Calculated properties

Calculations on a Ga atom (neighbours O at 1.90, 1.92, 1.97, 1.99 and 2.03 Å; nearest metal Ga at 2.85 Å; 4.62 Å from the defect) at interstitial H (charge 0; as unbonded H; nearest metals Ga at 2.2 Å, Ga at 2.9 Å, Ga at 3.0 Å, Ga at 3.1 Å and Ga at 3.1 Å) in a-InGaO (In:Ga = 1:5) with LAK on r2SCAN geometries (remark: a learned potential made the glass; this form is never the stable one in HSE06) yield a spin-up minus spin-down s-electron count in the atomic PAW sphere of 0.001 electrons, a p component of the local spin magnetization in the PAW sphere of 0.002 electrons and a d spin density integrated over the atom's PAW sphere of 0.000 electrons. With r2SCAN, we obtain for an In atom (neighbours O at 2.04, 2.13, 2.14, 2.17 and 2.33 Å; nearest metal Ga at 3.22 Å; 5.02 Å from the defect) at an O vacancy (charge +1; the missing O was bonded to 1 In and 2 Ga; nearest metals Ga at 1.7 Å, Ga at 1.9 Å, In at 2.6 Å, Ga at 3.1 Å and Zn at 3.4 Å) in amorphous InGaZnO_x (In/Ga/Zn molar ratio 2/1/2) (remark: a learned potential made the glass; this form is never the stable one in HSE06) a spin-up minus spin-down s-electron count in the atomic PAW sphere of 0.002 electrons, a p component of the local spin magnetization in the PAW sphere of 0.003 electrons and a d spin density integrated over the atom's PAW sphere of 0.001 electrons. Calculations on an In atom (neighbours O at 2.02, 2.04, 2.05 and 2.08 Å; nearest metal Zn at 3.01 Å; 3.99 Å from the defect) at an O vacancy (charge +1; the missing O was bonded to 1 In, 2 Ga and 1 Zn; nearest metals In at 1.8 Å, Ga at 2.1 Å, Zn at 2.1 Å, Ga at 2.2 Å and In at 3.8 Å) in amorphous InGaZnO_x (In/Ga/Zn molar ratio 3/1/2) with HSE06 on r2SCAN geometries (remark: a learned potential made the glass; it may ionize in a larger cell; this form is never the stable one in HSE06) yield a spin-up minus spin-down s-electron count in the atomic PAW sphere of 0.003 electrons, a p component of the local spin magnetization in the PAW sphere of 0.001 electrons and a d spin density integrated over the atom's PAW sphere of 0.000 electrons. With LAK on r2SCAN geometries, we obtain for an O atom (neighbours Ga at 1.80 Å (which has 3 O), Zn at 1.97 Å (4 O), Zn at 2.00 Å (4 O); 2.63 Å from the defect) at an O vacancy (charge +1; the missing O was bonded to 2 Ga and 1 Zn; nearest metals Ga at 1.8 Å, Ga at 1.8 Å, Zn at 2.2 Å, Ga at 3.2 Å and In at 3.4 Å) in a-InGaZnO4 (low density, 5.24 g/cc) (remark: a learned potential made the glass; this form is never the stable one in HSE06) a spin-up minus spin-down s-electron count in the atomic PAW sphere of 0.006 electrons and a p component of the local spin magnetization in the PAW sphere of 0.060 electrons. With LAK on r2SCAN geometries, we obtain for an O atom (neighbours Zn at 1.93 Å (which has 3 O), Zn at 2.02 Å (4 O), In at 2.17 Å (6 O), In at 2.31 Å (6 O); 2.81 Å from the defect) at an O vacancy (charge +1; the missing O was bonded to 4 Zn; nearest metals Zn at 1.9 Å, Zn at 1.9 Å, Zn at 2.0 Å, Zn at 2.4 Å and Zn at 3.4 Å) in amorphous In-Zn oxide (In:Zn = 1:2) (remark: a learned potential made the glass; it may ionize in a larger cell; this form is never the stable one in HSE06) a spin-up minus spin-down s-electron count in the atomic PAW sphere of 0.005 electrons and a p component of the local spin magnetization in the PAW sphere of 0.039 electrons. Calculations on an In atom (neighbours O at 2.10, 2.12, 2.15, 2.17, 2.20 and 2.37 Å; nearest metal Zn at 2.89 Å; 5.36 Å from the defect) at an O vacancy holding one H (charge 0; as H on metal; the missing O was bonded to 2 In and 1 Ga; nearest metals Zn at 1.7 Å, Ga at 1.9 Å, In at 2.4 Å, In at 2.5 Å and In at 3.8 Å) in amorphous InGaZnO_x (In/Ga/Zn molar ratio 1/2/1) with LAK on r2SCAN geometries (remark: a learned potential made the glass; it may ionize in a larger cell; this form is never the stable one in HSE06) yield a spin-up minus spin-down s-electron count in the atomic PAW sphere of 0.006 electrons, a p component of the local spin magnetization in the PAW sphere of 0.003 electrons and a d spin density integrated over the atom's PAW sphere of 0.001 electrons. Calculations on an H atom (neighbours Ga at 1.58 Å (which has 3 O), In at 2.29 Å (5 O); nearest O at 2.75 and 2.84 Å) at an O vacancy holding one H (charge 0; as H on metal; the missing O was bonded to 2 In and 1 Ga; nearest metals Ga at 1.8 Å, In at 2.3 Å, In at 2.6 Å, In at 3.7 Å and In at 3.7 Å) in a-InGaO (In:Ga = 1:1) with HSE06 on r2SCAN geometries (remark: a learned potential made the glass; it may ionize in a larger cell; this form is never the stable one in HSE06) yield a spin-up minus spin-down s-electron count in the atomic PAW sphere of 0.003 electrons. Calculations on a Zn atom (neighbours O at 1.86, 1.90, 1.92 and 2.28 Å; nearest metal Zn at 2.89 Å; 2.9 Å from the defect) at interstitial H (charge 0; as H on metal; nearest metals Zn at 1.8 Å, Ga at 2.8 Å, Zn at 2.9 Å, Zn at 3.0 Å and Zn at 3.2 Å) in amorphous InGaZnO_x (In/Ga/Zn molar ratio 1/3/6) with r2SCAN (remark: a learned potential made the glass; the structure isn't a minimum in HSE06; this form is never the stable one in HSE06) yield a spin-up minus spin-down s-electron count in the atomic PAW sphere of -0.001 electrons, a p component of the local spin magnetization in the PAW sphere of -0.001 electrons and a d spin density integrated over the atom's PAW sphere of 0.000 electrons. With r2SCAN, we obtain for a Zn atom (neighbours O at 1.99, 2.01, 2.03 and 2.10 Å; H at 1.86 Å; nearest metal Ga at 2.81 Å; 1.86 Å from the defect) at interstitial H (charge 0; as H on metal; nearest metals Zn at 1.9 Å, Zn at 1.9 Å, In at 2.8 Å, In at 3.0 Å and Ga at 3.2 Å) in amorphous In-Ga-Zn oxide (In:Ga:Zn = 2:3:1) (remark: a learned potential made the glass; this form is never the stable one in HSE06) a spin-up minus spin-down s-electron count in the atomic PAW sphere of -0.006 electrons, a p component of the local spin magnetization in the PAW sphere of 0.009 electrons and a d spin density integrated over the atom's PAW sphere of 0.057 electrons. Calculations on a Zn atom (neighbours O at 1.96, 1.97, 1.98 and 2.06 Å; H at 1.85 Å; nearest metal Ga at 2.96 Å; 1.85 Å from the defect) at an O vacancy holding one H (charge 0; as H on metal; the missing O was bonded to 2 Ga and 1 Zn; nearest metals Ga at 1.6 Å, Ga at 1.8 Å, Zn at 2.2 Å, Ga at 2.9 Å and Ga at 3.1 Å) in a-GaZnO (Ga:Zn = 5:1) with LAK on r2SCAN geometries (remark: a learned potential made the glass; it may ionize in a larger cell; this form is never the stable one in HSE06) yield a spin-up minus spin-down s-electron count in the atomic PAW sphere of 0.006 electrons, a p component of the local spin magnetization in the PAW sphere of 0.007 electrons and a d spin density integrated over the atom's PAW sphere of 0.007 electrons. Calculations on an O atom (neighbours Ga at 1.91 Å (which has 4 O), Zn at 1.99 Å (5 O), Ga at 2.02 Å (5 O), Zn at 2.14 Å (4 O); 2.33 Å from the defect) at an O vacancy holding two H (charge +1; as two H on metals; the missing O was bonded to 3 Ga and 1 Zn; nearest metals Ga at 1.8 Å, Ga at 2.0 Å, Ga at 2.4 Å, Zn at 2.5 Å and Ga at 3.5 Å) in amorphous InGaZnO_x (In/Ga/Zn molar ratio 1/4/1) with HSE06 on r2SCAN geometries (remark: a learned potential made the glass; the structure isn't a minimum in HSE06; this form is never the stable one in HSE06) yield a spin-up minus spin-down s-electron count in the atomic PAW sphere of 0.007 electrons and a p component of the local spin magnetization in the PAW sphere of 0.100 electrons. Calculations on a Zn atom (neighbours O at 1.91, 1.92, 2.01 and 2.02 Å; nearest metal Ga at 2.94 Å; 3.72 Å from the defect) at an O vacancy holding one H (charge 0; as H on metal; the missing O was bonded to 2 Ga and 2 Zn; nearest metals Ga at 1.8 Å, Ga at 1.8 Å, Zn at 2.3 Å, Zn at 2.3 Å and Zn at 3.5 Å) in a-GaZnO (Ga:Zn = 1:1) with HSE06 on r2SCAN geometries (remark: a learned potential made the glass; this form is never the stable one in HSE06) yield a spin-up minus spin-down s-electron count in the atomic PAW sphere of 0.003 electrons, a p component of the local spin magnetization in the PAW sphere of 0.003 electrons and a d spin density integrated over the atom's PAW sphere of 0.001 electrons. Calculations on an H atom (neighbours Ga at 1.62 Å (which has 3 O), Ga at 1.75 Å (4 O); nearest O at 2.53 and 2.58 Å) at an O vacancy holding one H (charge 0; as H on metal; the missing O was bonded to 2 Ga and 1 Zn; nearest metals Ga at 1.6 Å, Ga at 1.8 Å, Zn at 2.1 Å, Ga at 3.2 Å and Ga at 3.3 Å) in a-GaZnO (Ga:Zn = 2:1) with HSE06 on r2SCAN geometries (remark: a learned potential made the glass; this form is never the stable one in HSE06) yield a spin-up minus spin-down s-electron count in the atomic PAW sphere of 0.000 electrons. With r2SCAN, we obtain for an In atom (neighbours O at 2.01, 2.06, 2.20, 2.22 and 2.36 Å; nearest metal In at 3.08 Å; 2.27 Å from the defect) at an O vacancy (charge +1; the missing O was bonded to 1 In, 1 Ga and 2 Zn; nearest metals Ga at 1.8 Å, In at 2.3 Å, Zn at 2.3 Å, Zn at 2.5 Å and Zn at 3.4 Å) in amorphous InGaZnO_x (In/Ga/Zn molar ratio 4/1/1) (remark: a learned potential made the glass; it may ionize in a larger cell; this form is never the stable one in HSE06) a spin-up minus spin-down s-electron count in the atomic PAW sphere of 0.008 electrons, a p component of the local spin magnetization in the PAW sphere of 0.014 electrons and a d spin density integrated over the atom's PAW sphere of 0.009 electrons. With r2SCAN, we obtain for an In atom (neighbours O at 2.04, 2.11, 2.12, 2.13 and 2.46 Å; nearest metal In at 3.33 Å; 2.45 Å from the defect) at an O vacancy (charge +1; the missing O was bonded to 2 In, 1 Ga and 1 Zn; nearest metals Ga at 1.9 Å, In at 2.4 Å, In at 2.5 Å, Zn at 2.5 Å and In at 3.6 Å) in amorphous InGaZnO_x (In/Ga/Zn molar ratio 3/1/1) (remark: a learned potential made the glass; it may ionize in a larger cell; this form is never the stable one in HSE06) a spin-up minus spin-down s-electron count in the atomic PAW sphere of 0.006 electrons, a p component of the local spin magnetization in the PAW sphere of 0.000 electrons and a d spin density integrated over the atom's PAW sphere of 0.000 electrons. Calculations on an In atom (neighbours O at 2.13, 2.15, 2.16, 2.23, 2.30 and 2.35 Å; nearest metal Zn at 3.01 Å; 4.98 Å from the defect) at an O vacancy (charge +1; the missing O was bonded to 2 In and 2 Zn; nearest metals In at 1.7 Å, In at 2.1 Å, Zn at 2.4 Å, Zn at 2.7 Å and Zn at 2.9 Å) in amorphous In-Ga-Zn oxide (In:Ga:Zn = 5:1:6) with LAK on r2SCAN geometries (remark: a learned potential made the glass; it may ionize in a larger cell; this form is never the stable one in HSE06) yield a spin-up minus spin-down s-electron count in the atomic PAW sphere of 0.002 electrons, a p component of the local spin magnetization in the PAW sphere of 0.001 electrons and a d spin density integrated over the atom's PAW sphere of 0.001 electrons.